DFT results

| formula | system | functional | result |
|---|---|---|---|
| first intermediate in the aqueous cleavage of the Ge-O bond of Ge(OH)-OGeOH (a cluster model of GeO) by water | 3 further explicit waters, in pure water, associative path; at this point: adduct | ωB97M-V/SMD//B3LYP-D4 | Ge(central)–O(leaving) Wiberg index 0.72; IAO partial charge of the central Ge 0.84 e; net atomic charge of the leaving O from IAO population analysis -0.90 e |
| first intermediate of F⁻ attack on the Ge-O bond of the GeO2 cluster model Ge(OGeH3)2(OH)-OGeH3 in aqueous solution | 3 further explicit waters, etchant at 1 mol/L, associative path; at this point: adduct | ωB97M-V/SMD//B3LYP-D4 | Ge(central)–O(leaving) Wiberg index 0.69; IAO partial charge of the central Ge 1.71 e; net atomic charge of the leaving O from IAO population analysis -0.92 e; new-bond Ge–F Wiberg index 0.41 |